{"formula": "hydroxylated monoclinic HfO2(001), with 7.6 bridging OH per nm²", "case": "surface O atom (bonded to 2 Hf; accepting an H bond from N; 0.8 Å below the adsorbate-free surface's top heavy atom) beside reacted Hf(NMe2)4 (turned into C8H25HfN4 (with H from the slab, on Hf and O)), coverage 0.95 per nm²", "xc": "PBEsol ΔSCF on r2SCAN+rVV10 geometries", "remark": "its lab check passed, but had no case like this; other products may be lower", "O 1s core ionization energy (relative to the vacuum level of the surface with no adsorbate, calibrated using one experimental peak) [eV]": 534.54, "O 1s relative binding energy (substrate line set to zero) [eV]": -0.86}
{"formula": "Ir(111) with one fcc-bound O atom per four top-layer Ir atoms (2×2 periodicity)", "case": "O atom (bonded to H and O; donating an H bond to O) of intact adsorbed H2O2, surface coverage 0.98 nm⁻²", "xc": "r2SCAN ΔSCF on r2SCAN+rVV10 geometries", "remark": "at best metastable, as a reacted form is lower", "O 1s BE (vs. EF, one-point calibration to experiment) [eV]": 531.67}
{"formula": "pristine (0001) facet of hexagonal-phase La₂O₃", "case": "surface O atom (bonded to 4 La; 1.0 Å below the adsorbate-free surface's top heavy atom) beside the adsorbed product of the step Hf(NMe2)4 → Hf(NMe2)3* + NMe2*, surface coverage 0.83 nm⁻²", "xc": "PBEsol ΔSCF on r2SCAN+rVV10 geometries", "remark": "its lab check passed, but had no case like this; the product may have lower forms; a little less sure, as it converged slowly", "O 1s core ionization energy (relative to the vacuum level of the surface with no adsorbate, calibrated using one experimental peak) [eV]": 533.25}
{"formula": "amorphous InGaZnO4 with 6.9 OH per nm²", "case": "O atom (in CH4AlO; bonded to H and Al; accepting an H bond from O) of the adsorbed product of the step O-AlMe2* + H2O → O-AlMe(OH)* + CH4 (earlier: AlMe3 monomer binds at O-H and loses Me as CH4), coverage 0.86 per nm²", "xc": "PBEsol ΔSCF on r2SCAN+rVV10 geometries", "remark": "its lab check passed, but had no case like this; one small patch, and a learned potential made the glass; the surface is metastable, as it has a lower form; the product may have lower forms", "O 1s core ionization energy (relative to the vacuum level of the surface with no adsorbate, calibrated using one experimental peak) [eV]": 535.63, "O 1s relative binding energy (substrate line set to zero) [eV]": 0.98}